- TiN(100) slab, N/Ti-terminated, with adsorbed atomic F: r²SCAN+rVV10//rev-vdW-DF2 (remark: the same calculation in rev-vdW-DF2 missed its lab check on binding energies) harmonic free energy of adsorption at 10 Pa (200 °C) -4.52 eV, harmonic free energy of adsorption at 10 Pa (300 °C) -4.31 eV, harmonic free energy of adsorption at 10 Pa (400 °C) -4.11 eV